Crystal; Case; Functional; Remark; Thermochemical onset at 0 K [eV]
dissociative ionization of gas-phase BHBr2 by electron impact to give BHBr⁺ + Br + 2e⁻; -; r2SCAN-D4//ωB97X-D3(BJ); not checked against measurements; 11.98
gas-phase dissociative electron attachment e⁻ + 4-MeOC6H4NH2 → C6H6NO⁻ (SMILES Nc1ccc([O])cc1) + CH3; parent molecule: 4-methoxyaniline; r2SCAN-D4//ωB97X-D3(BJ); not checked against measurements; 0.52